{"compound": "TlSrMn2Br8", "space_group": "P-3", "method": "r2SCAN+U+rVV10", "states at Fermi level with spin-orbit coupling [per eV per atom]": 0.68}